Simulation summary

In₂Al₄N₃P₃ [Cm, no. 8] by r2SCAN+D4 -> E_f -0.45 eV per atom
MnFe₄PtNi₄ [P4mm, no. 99] by PBEsol -> E_f -0.03 eV per atom
CeH₂P₂O₆ [P3̄m1, no. 164] by r2SCAN+D3(BJ) -> E_f -2.27 eV per atom
SnSi2Ge6C [Cm] by HSE06 -> E_f 0.27 eV per atom
BaRu₂O₆ [Pbam, no. 55] by PBEsol -> E_f -1.49 eV per atom
antifluorite Mg₂Ge [Fm3̄m, no. 225] by rSCAN (remark: doubtful: it includes the strain energy of another functional's geometry) -> E_f -0.36 eV per atom; vs observed: formation enthalpy = -115.2 kJ/mol, or -0.398 eV/atom (cubic, 298 K)
SrRhCoAs₂ [I4̄m2, no. 119] by PET-OMat-S (machine-learned potential) -> E_f -0.67 eV per atom
Ba₂SrIn [P4/mmm, no. 123] by PET-MAD-S 1.6 (machine-learned potential) -> E_f -0.31 eV per atom
MgCu₂SiS₂Se₂ [Fmm2, no. 42] by r2SCAN+SOC (remark: doubtful: it includes the strain energy of another functional's geometry) -> E_f -0.74 eV per atom
Y2Pt2Bi [P4/mbm] by PBEsol -> E_f -1.08 eV per atom
TaNb₂WS₈ [Imm2, no. 44] by optB88-vdW (remark: doubtful: it includes the strain energy of another functional's geometry) -> E_f -1.25 eV per atom
EuRu₂As₂ [I4/mmm, no. 139] by PBEsol -> E_f -0.73 eV per atom
Pd₃Se₄ [C2/m, no. 12] by SCAN (remark: doubtful: it includes the strain energy of another functional's geometry) -> E_f -0.31 eV per atom
Sr₂Ag₂TeSBr₂ [Imma, no. 74] by PET-OMAD-S (machine-learned potential) -> E_f -1.24 eV per atom
ordered PbSe₀.₅Te₀.₅ [Pmmn, no. 59] by HSE06 -> E_f -0.52 eV per atom
WMoSe₂Te₂ [C2/m, no. 12] by PET-OMAD-S (machine-learned potential) (remark: doubtful: it includes the strain energy of another functional's geometry) -> E_f -0.37 eV per atom
Ag₂Al₆AsP₃Te₄ [Fmm2, no. 42] by r2SCAN -> E_f -0.53 eV per atom
InGa₃Sb₂Bi₂ [C2, no. 5] by r2SCAN -> E_f -0.13 eV per atom
CsKLiSb [P21/m] by AM05 (remark: doubtful: it includes the strain energy of another functional's geometry) -> E_f -0.44 eV per atom
rock-salt PbPo by LDA+SOC (remark: doubtful: it includes the strain energy of another functional's geometry) -> E_f -0.12 eV per atom
PtNi₈ [I4/mmm, no. 139] by r2SCAN -> E_f -0.03 eV per atom
Rh₅Cu [C2/m, no. 12] by MACE-MPA-0 (machine-learned potential) -> E_f 0.04 eV per atom
HfN [P63/mmc] by vdW-DF-cx (remark: doubtful: it includes the strain energy of another functional's geometry) -> E_f -2.12 eV per atom; vs observed: HfN (cubic, Fm-3m): formation enthalpy = -88.24 kcal/mol
TiTaNb₂C₃ [R3m, no. 160] by r2SCAN+SOC (remark: doubtful: it includes the strain energy of another functional's geometry) -> E_f -0.75 eV per atom
ordered ZrSe₁.₅Te₀.₅ [Cc, no. 9], sheet, 1-layer-thick film by rVV10 -> E_f -1.09 eV per atom
InGa3AsSb3 [R3m] by LDA (remark: doubtful: it includes the strain energy of another functional's geometry) -> E_f -0.12 eV per atom
LuHf₂In₅ [Cmmm, no. 65] by optB88-vdW (remark: doubtful: it includes the strain energy of another functional's geometry) -> E_f -0.14 eV per atom
Ni₂AuInSb [P3m1, no. 156] by rVV10 (remark: doubtful: it includes the strain energy of another functional's geometry) -> E_f -0.08 eV per atom
In2Se5 [I4/m] by MS0 (remark: doubtful: it includes the strain energy of another functional's geometry) -> E_f -0.34 eV per atom
FeCu₂Al₄ [R3̄m, no. 166] by SevenNet-0 (machine-learned potential) -> E_f -0.28 eV per atom
FePtMn₆ [P6̄m2, no. 187] by r2SCAN (remark: doubtful: it includes the strain energy of another functional's geometry) -> E_f 0.40 eV per atom
BaPb3Mg2F12 [Amm2] by GAM (remark: doubtful: it includes the strain energy of another functional's geometry) -> E_f -3.05 eV per atom